Simulation summary

Compound, Space group, Method, Remark, "Undoped conductivity over relaxation time (c, 300 K) [×10¹⁸ per Ω m s]", "Undoped conductivity over relaxation time (c, 600 K) [×10¹⁸ per Ω m s]", "Undoped conductivity over relaxation time (c, 900 K) [×10¹⁸ per Ω m s]"
orthorhombic Na₂AuAs, Cmcm, r2SCAN+SOC, "The undoped crystal's own electrons and holes change the coefficient by 10 μV/K or more up to 10¹⁹ per cm³ at 600 K and up to 10¹⁹ at 900 K, and the second set's often at heavier doping and lower temperature too. Those values, of which some even have their sign reversed, hang on the gap, and on giving electrons and holes the same relaxation time. r2SCAN usually makes a gap too narrow. HSE06 gives these bands a gap of 0.69 eV", 0.0018, 0.39, 2.8